Computed values

- ordered TiAgCuIn0.5Al0.5 (space group P-4m2): DFT-r2SCAN E_form -0.10 eV/atom
- D022 Al3Ti: DFT-r2SCAN E_form -0.44 eV/atom [experimental value: formation enthalpy = -0.369 eV/atom]